Simulation summary

PBEsol run on tetragonal SrC2 [I4/mmm] finished: calculated density = 3.337 g/cc, nearest-neighbor distance averaged over all atoms = 1.756 Å, unit cell dimension a = 4.056 Å, c lattice constant = 6.753 Å, average Sr-site bond length (10 nearest neighbors) = 2.899 Å; vs lab value: density = 3.19 g/cm³ (pycnometry), a = 4.12, c = 6.69 Å (C11)
PBEsol run on KBr [P63/mmc] finished: calculated density = 2.291 g/cc, nearest-neighbor distance averaged over all atoms = 3.203 Å, unit cell dimension a = 5.547 Å, c lattice constant = 6.474 Å, shortest interatomic distance involving K = 3.203 Å; vs lab value: KBr (NaCl type, Fm-3m): density = 2.75 g/cm³ (293 K, X-ray)
PBE run on tetragonal gallium indium nitride GaInN2 [P4/mmm, no. 123] finished: calculated density = 7.637 g/cc, nearest-neighbor distance averaged over all atoms = 2.258 Å, unit cell dimension a = 3.199 Å, c lattice constant = 4.515 Å, average In-site bond length (6 nearest neighbors) = 2.261 Å
rev-vdW-DF2 run on trigonal WVS2Se2 [P3m1, no. 156] finished: calculated density = 6.683 g/cc, nearest-neighbor distance averaged over all atoms = 2.428 Å, unit cell dimension a = 3.236 Å, c lattice constant = 12.51 Å, average V-site bond length (6 nearest neighbors) = 2.421 Å
r2SCAN run on ZrTi3Si4 [Pmmm] finished: calculated density = 4.713 g/cc, nearest-neighbor distance averaged over all atoms = 2.687 Å, unit cell dimension a = 3.745 Å, lattice constant b = 3.854 Å, c lattice constant = 8.473 Å, average Zr-site bond length (12 nearest neighbors) = 2.849 Å
PBEsol run on rhombohedral In8N7As [R3, no. 146] finished: calculated density = 7.314 g/cc, nearest-neighbor distance averaged over all atoms = 2.184 Å, unit cell dimension a = 8.893 Å, c lattice constant = 10.86 Å, average N-site bond length (4 nearest neighbors) = 2.208 Å
PBEsol run on cubic intermetallic AuHg3 [Pm-3m, no. 221] finished: calculated density = 16.06 g/cc, nearest-neighbor distance averaged over all atoms = 3.080 Å, unit cell dimension a = 4.355 Å, average Hg-site bond length (12 nearest neighbors) = 3.080 Å
PBEsol run on bcc calcium finished: calculated density = 1.647 g/cc, nearest-neighbor distance averaged over all atoms = 3.744 Å, unit cell dimension a = 4.323 Å, shortest interatomic distance involving Ca = 3.744 Å; vs lab value: density = 1.52 g/cm³ (bcc, 753 K), a = 4.48 Å (β, bcc, above 443 C)
PBEsol run on triclinic Hf2ZrSi3O12 [P1, no. 1] finished: calculated density = 4.023 g/cc, nearest-neighbor distance averaged over all atoms = 1.711 Å, unit cell dimension a = 5.594 Å, lattice constant b = 5.780 Å, average Hf-site bond length (4 nearest neighbors) = 1.944 Å
r2SCAN run on AuIn4 [I4/mmm] finished: calculated density = 9.077 g/cc, nearest-neighbor distance averaged over all atoms = 3.116 Å, unit cell dimension a = 3.376 Å, c lattice constant = 21.07 Å, average Au-site bond length (12 nearest neighbors) = 3.104 Å
PBE run on NbRu2Ir [Fm-3m] finished: calculated density = 13.30 g/cc, nearest-neighbor distance averaged over all atoms = 2.703 Å, unit cell dimension a = 6.243 Å, average Ir-site bond length (8 nearest neighbors) = 2.703 Å
PBEsol run on rhombohedral tin vanadium nitride SnVN2 [R-3m, no. 166] finished: calculated density = 6.971 g/cc, nearest-neighbor distance averaged over all atoms = 2.172 Å, unit cell dimension a = 2.933 Å, c lattice constant = 18.96 Å, average Sn-site bond length (12 nearest neighbors) = 2.816 Å